DFT results

Within HSE, a (11-20) slab of Al2N4ScY [R3m] (t_film = 6.2 Å) is found to have an E_surf of 2.03 J m⁻².